{"formula": "bare Ru(0001)", "case": "reaction Rh(acac)3 → C15H20O6Rh* + H* (by C-H scission; Rh(acac)3 = tris(acetylacetonato)rhodium) at a full inhibitor layer of (dimethylamino)trimethylsilane (bound by SiMe3(NMe2) → SiC5H14N* + ½ H2; 1.9 per nm²), less one molecule per cell,, 1.57 nm² cell", "xc": "r2SCAN+rVV10", "remark": "an unconfirmed saddle", "Bader charge of the reacting Ru atom at the transition state [e]": 0.07, "Bader charge of the reacting C atom at the transition state [e]": -0.10, "Bader charge of the reacting H atom at the transition state [e]": -0.03}